optPBE-vdW predicts that the (1 0 0) facet of tetragonal ordered Cd0.8Zn0.2Se0.2Te0.8 [I-4m2] (9.0 Å film) (remark: doubtful: it includes the strain energy of another functional's geometry) has a surface energy of 0.32 J/m2.
HSE06 predicts that carbon replacing oxygen (C_O) (site 2 of 8) in β-bismuth tantalate (6.25% C) has a lattice constant a of 5.636 Å, a lattice constant b of 7.937 Å, a lattice constant c of 7.772 Å, a mean distance from the doped site to its 2 nearest neighbours of 2.243 Å and a change in volume per atom of 2.848 %.